Calculated properties

[r²SCAN+rVV10] β-Si3N4(0001) with 6.0 NH2 and 6.0 NH per nm², band of the symmetric N-H stretch of NH2 bonded to Si (2 modes per cell) at the reacting site after the step N-H* + Hf(NEtMe)4 → N-Hf(NEtMe)3* + HNEtMe, 1.5 nm² cell (remark: such values missed their lab check in r2SCAN+rVV10; the product may have lower forms): intensity-weighted harmonic frequency ΣI_iω_i/ΣI_i = 3501 1/cm, ν_anh (Morse estimate) = 3340 1/cm, harmonic band position after H → D exchange = 2531 1/cm
[ωB97M-V/SMD//B3LYP-D4] intermediate in the aqueous cleavage of the Si-O bond of Si(CH3)(OH)2-OSiH3 (a cluster model of a low-k organosilicate) by OH⁻, 3 further explicit waters, etchant at 1 mol/L, associative path; at this point: adduct: Si(central)–O(leaving) Wiberg index = 0.51, IAO net charge q(Si) of the central atom = 1.76 e, IAO charge q(O) of the leaving atom = -1.05 e
[r²SCAN+rVV10//rev-vdW-DF2] NH₂NH* → NH₂N* + H* on W(110) (remark: the same calculation in rev-vdW-DF2 missed its lab check): E_TS − E_IS, with the adsorbed reactant as initial state = 1.08 eV
[HSE06 on r²SCAN geometries] amorphous InGaZnO4 (cooled at 270 K/ps), In atom (bonded to 5 O; 2.74 Å from the defect) at an O vacancy (charge +2; the missing O was bonded to 3 In; nearest metals In at 2.3 Å, In at 2.5 Å, In at 2.7 Å, In at 3.2 Å and Ga at 3.5 Å) (remark: such values missed their lab check, which had only other elements; a learned potential made the glass): C_Q(¹¹⁵In) = -172 MHz
[ωB97M-V//PBE0-D3(BJ)] gaseous Ir(thd)(chd), chd: 1,3-cyclohexadiene, thd: 2,2,6,6-tetramethyl-3,5-heptanedionato: spin multiplicity of the ground state = 1
[PBE0-D3(BJ) on r²SCAN+rVV10 geometries] compacted SiO₂ glass, one Kr atom, at one cell's limiting aperture, a ring window of 7 Si and 7 O atoms, centered 1.91 Å from the closest atom of the undeformed glass, nearest contact Kr–O 2.63 Å (remark: not checked against measurements; the glass is a bond-switching model): activation energy of permeability (peak of the lowest-barrier path across the glass, gas-phase reference) = 3.17 eV, diffusion activation energy E_D (maximum along the most favourable pathway through the glass, measured from the most stable site) = 2.88 eV
[rev-vdW-DF2] CH₃Cl(a) → CH₃(a) + Cl(a) on Al₃Sc(111)-Al/Sc: breaking C-Cl bond distance at the TS = 2.38 Å, magnitude of the imaginary frequency at the transition state in the rigid-slab approximation = 289 1/cm, q_Bader(ads) at the TS = -0.59 e, ΔZPE‡ (forward) = -0.11 eV
[r²SCAN+rVV10] H-passivated Si(110) slab, one H per top Si atom, with 4.8 H per square nanometre adsorbed on it, 1.25 nm² surface cell (remark: a rebuilt layer, which a real surface needn't reach): ⟨q_Bader⟩ before modification, lifted surface Si bonded to 1 added H = 0.67 e, average Bader atomic charge after the modification, for lifted surface Si bonded to 1 of the added H = 2.07 e
[rev-vdW-DF2//r²SCAN+rVV10] initially clean GaN(101̄0) with 3.0 adsorbed HCl molecules per nm², removal of one surface atom as GaCl3(g), 0.99 nm² surface cell (remark: not checked against measurements; an upper bound): energy required for removal at the least strongly held site found, any ligands being taken from the surface = 6.18 eV
[PBE0-D3(BJ)] gas-phase reaction ZnMe2 + NH3 → ZnMe(NH2) + CH4: size of the imaginary frequency along the reaction coordinate at the transition state = 1523 1/cm, transition-state N-H bond length (bond being broken) = 1.310 Å, transition-state Zn-C bond length (bond being broken) = 2.262 Å, internuclear distance of the partially formed C-H bond in the activated complex = 1.443 Å, internuclear distance of the partially formed Zn-N bond in the activated complex = 1.993 Å
[GGA-PBEsol] W/N co-substituted rutile TiO₂ (1 Ti-site W and 2 O-site N per 8 f.u.), most stable configuration found, cell and ions fully relaxed, Cm symmetry, ideal rutile axes (a ≤ b) (remark: not checked against measurements; undoped rutile TiO2 comes out much too soft; includes local shifts around the defects): mean polar off-centring of titanium along the a axis = 0.024 Å, site-averaged Ti polar displacement δ_b = 0.024 Å, mean polar displacement Δ_Ti along c = 0.076 Å
[HSE06 on r²SCAN+rVV10 geometries] zirconium-doped zinc blende GaN, 6.25% of cation sites, with vacancy compensation on 2.08% of cation sites, zero stress, one Ga₄₄Zr₃N₄₈ special quasirandom structure (SQS) (remark: this method missed its lab check): calculated energy gap (counting any defect levels) = 2.37 eV
[r²SCAN+rVV10] a-HfO₂ slab with 6.7 surface OH per nm², dimethylbis(methylcyclopentadienyl)hafnium adsorbed on a full inhibitor layer of butanethiol (bound by BuSH + OH* → C4H9S* + H2O; 3.3 per nm²), less one molecule per cell,, 1.19 nm² supercell (remark: one patch of a glass that a learned potential made): closest approach of the molecule's C to any inhibitor H atom = 2.40 Å, precursor Hf height relative to the top of the undisturbed layer (highest heavy atom) = 2.1 Å, adsorbate net charge from Bader analysis = 0.00 e
[ωB97M-V//ωB97X-D3(BJ)] cleavage of the ZrCl₂(NH₂)–NH₂ bond in gas-phase ZrCl₂(NH₂)₂ (remark: not checked against measurements): BDE(0 K) = 4.22 eV
[LAK on r²SCAN geometries] amorphous multicomponent oxide with In, Ga and Zn cations in a mole ratio of 2:1:1, O atom (neighbours Zn at 1.97 Å (which has 4 O), In at 2.15 Å (4 O), In at 2.16 Å (5 O), In at 2.44 Å (6 O); 2.57 Å from the defect) at interstitial H (charge 0; as H on metal; nearest metals Zn at 1.8 Å, Zn at 1.9 Å, In at 2.0 Å, Zn at 2.4 Å and Ga at 3.2 Å) (remark: a learned potential made the glass; this form is never the stable one in HSE06): s-orbital spin population in the atom's PAW sphere = 0.003 electrons, p component of the local spin magnetization in the PAW sphere = 0.080 electrons
[r²SCAN+rVV10 with HSE06 band edges] alpha-As2Te3 (space group C2/m), Ru on As's site, on the 4i site with 6 Te neighbours at a mean 2.87 Å (remark: a further charge may be stable; this method missed its lab check): most positive stable charge state = 0.00 e, minimum stable charge state = -1 e